Computed values

When a TiW(100) [Fd-3m] [bcc (100)] contact to MgTa2O6(100) [P4_2/mnm] is calculated with r2SCAN+rVV10 with HSE06 band edges (remark: this method failed a lab check: a barrier's change between two metals on one substrate), the Schottky barrier Φn is 0.574 eV and the Schottky barrier Φp is 3.87 eV. We ran r2SCAN+rVV10 with HSE06 band edges on an Ir(100) [Fm-3m] contact to LaSF(001) [P4/nmm] (remark: this method failed a lab check: a barrier's change between two metals on one substrate) and found that its Schottky barrier Φn is -0.0163 eV and its Schottky barrier Φp is 2.37 eV. We ran r2SCAN+rVV10 with HSE06 band edges on a HfSiS(001) [P4/nmm] contact to BeSe(110) [F-43m] (remark: this method failed a lab check: a barrier's change between two metals on one substrate) and found that its Schottky barrier Φn is 1.90 eV and its Schottky barrier Φp is 1.43 eV. When a TiC(100) [Fm-3m] contact to Hg3S2Cl2(100) [I2_13] is calculated with r2SCAN+rVV10 with HSE06 band edges (remark: this method failed a lab check: a barrier's change between two metals on one substrate), the Schottky barrier Φn is 1.05 eV and the Schottky barrier Φp is 2.02 eV.